Relaxed structures from a DFT study of the aqueous cleavage of the Si-Si bond of Si(OH)3-Si(OH)3 (a cluster model of silicon) by OH⁻; 3 further explicit waters

They can include metastable forms and fragments. Learned potentials proposed many of the starting structures.

The reactants' complex (13 H, 10 O and 2 Si atoms, charge -1, singlet), relaxed in B3LYP-D4 in a continuum of water:
25
pbc="F F F"
O -1.177 -0.855 -1.741
Si 0.26 -0.46 -0.991
O 0.842 0.979 -1.356
O 1.242 -1.72 -1.526
Si -0.061 -0.648 1.335
O 1.255 -0.073 2.163
O -1.384 0.219 1.824
O -0.302 -2.194 1.873
O -2.804 1.017 -0.394
O 2.154 2.055 0.673
O 1.184 -3.863 0.262
O -1.016 2.864 -1.24
H -1.933 -0.318 -1.423
H -0.753 3.47 -0.531
H 2.171 -1.488 -1.678
H 1.642 0.748 1.766
H -2.007 0.506 1.113
H 0.239 -2.88 1.411
H -2.287 1.811 -0.698
H 1.673 1.701 -0.14
H 1.705 2.885 0.892
H -3.74 1.264 -0.43
H 1.283 -3.188 -0.45
H -0.272 2.187 -1.296
H 2.085 -4.02 0.584

The products' complex (13 H, 10 O and 2 Si atoms, charge -1, singlet), relaxed in B3LYP-D4 in a continuum of water:
25
pbc="F F F"
O -1.945 -0.039 -1.119
Si -1.033 1.222 -1.575
O -1.013 2.474 -0.528
O -1.677 1.912 -2.921
Si 0.612 -2.388 -0.068
O 1.874 -1.803 0.827
O -0.821 -1.82 0.32
O 0.88 -1.967 -1.681
O 0.521 0.725 -1.825
O -0.058 1.834 1.926
O 2.139 0.912 0.513
O -1.252 -0.481 2.521
H -1.506 -0.771 -0.544
H -0.685 2.294 0.391
H -1.833 1.343 -3.688
H 2.016 -0.822 0.782
H 0.67 -0.251 -1.907
H 1.726 -2.241 -2.069
H 0.745 -3.859 0.05
H -0.124 2.464 2.66
H -0.51 0.995 2.229
H 1.703 0.963 -0.364
H 1.468 1.299 1.119
H -1.063 -1.039 1.698
H -0.833 -0.955 3.254

An intermediate (13 H, 10 O and 2 Si atoms, charge -1, singlet), relaxed in B3LYP-D4 in a continuum of water:
25
pbc="F F F"
O -0.366 -2.46 0.627
Si 0.087 -0.747 0.936
O 1.524 -1.278 1.67
O -1.337 -0.563 1.838
Si 0.143 -0.146 -1.354
O 1.62 0.445 -1.832
O -1.059 0.947 -1.725
O -0.072 -1.392 -2.424
O 0.486 1.008 1.353
O -2.068 -2.985 -1.36
O 2.601 2.096 0.138
O -1.225 2.797 0.31
H 0.387 -3.01 0.37
H 2.104 -0.549 1.932
H -1.829 -1.394 1.91
H 2.048 1.087 -1.216
H -1.195 1.677 -1.074
H -0.83 -1.985 -2.212
H 0.46 1.185 2.308
H -1.528 -2.825 -0.534
H -2.897 -2.505 -1.22
H 1.839 1.761 0.688
H 2.412 3.034 -0.014
H -0.578 2.198 0.776
H -0.726 3.603 0.111

An intermediate (13 H, 10 O and 2 Si atoms, charge -1, singlet), relaxed in B3LYP-D4 in a continuum of water:
25
pbc="F F F"
O -0.714 2.438 -0.343
Si -0.556 0.837 -0.621
O -1.207 -0.042 0.613
O 1.031 0.422 -0.783
Si 1.441 1.666 2.853
O 2.299 1.022 1.47
O 0.261 0.371 2.777
O 0.566 2.898 1.95
O -1.346 0.506 -2
O 1.581 -1.902 -2.154
O -1.164 -2.118 -2.585
O -1.935 -2.637 0.04
H -0.275 2.729 0.506
H -0.712 0.049 1.482
H 3.128 1.489 1.29
H 1.589 0.606 0.029
H -0.208 0.24 3.614
H 0.265 3.633 2.504
H -1.338 -0.445 -2.299
H 1.47 -1.052 -1.663
H 2.096 -1.672 -2.942
H -1.481 -2.438 -1.708
H -0.181 -2.163 -2.52
H -2.892 -2.721 0.171
H -1.718 -1.715 0.319
